Computed values

GaNbO4 in F-43m
functional: PBEsol
remark: doubtful
electron effective mass: 0.88 m₀

scandium tantalate (ScTaO4) in I-4m2, no. 119
functional: r²SCAN
remark: doubtful
electron effective mass: 0.52 m₀

Cs2SrMnBr6 in Fm-3m, no. 225
functional: r2SCAN+rVV10
remark: doubtful
electron effective mass: 1.57 m₀

ordered Sn0.5Si0.5Se2 in I-4, no. 82
functional: r²SCAN
electron effective mass: 0.81 m₀

NaHg2GaS4 in I-42m, no. 121
functional: BLYP
electron effective mass: 0.12 m₀

ordered Bi2S0.5Se1.5Te in R3m, no. 160
functional: PBEsol+D3(BJ)
electron effective mass: 0.14 m₀

K2GaCl5 in I4mm, no. 107
functional: BLYP
electron effective mass: 0.68 m₀

NaBiSn2O6 in Imm2
functional: SCAN+rVV10
electron effective mass: 0.75 m₀

Zn2ZrO4 in Fd-3m, no. 227
functional: r2SCAN+rVV10
electron effective mass: 0.37 m₀

SnGeSi4 in P3m1, no. 156
functional: r²SCAN
electron effective mass: 0.28 m₀

La3LuAu4O4 in I4mm, no. 107
functional: optPBE-vdW
remark: doubtful
electron effective mass: 0.16 m₀

NaGeAs in R3m
functional: r²SCAN
electron effective mass: 0.26 m₀

KCdYF6 in P312, no. 149
functional: r²SCAN
electron effective mass: 0.65 m₀

LaAs2O4Br in P4/mmm, no. 123
functional: r²SCAN
electron effective mass: 0.20 m₀

ZnScInSSe3 in P1, no. 1
functional: WC
electron effective mass: 0.83 m₀

Ca2AlGeP in P21/m
functional: HLE17
electron effective mass: 0.32 m₀

InAu2AsS4 in P1, no. 1
functional: PBEsol
electron effective mass: 0.48 m₀

Li2PtS2 in Cmc21
functional: PBEsol
electron effective mass: 0.66 m₀

YTeH in P-6m2, no. 187
functional: r²SCAN
remark: doubtful
electron effective mass: 0.36 m₀

Ag2Ga2SeTe3 in C2
functional: HSE06
electron effective mass: 0.10 m₀

Zn4VPN6 in Cm, no. 8
functional: r²SCAN
electron effective mass: 1.13 m₀

half-Heusler TaCoSn in F-43m
functional: HSE06
electron effective mass: 0.85 m₀

ordered Ta0.5Nb0.5CoSi0.5Ge0.5 in I-4, no. 82
functional: mBJ
electron effective mass: 0.24 m₀

ScAt3 in Cmcm, no. 63
functional: r2SCAN+D3(BJ)
electron effective mass: 0.77 m₀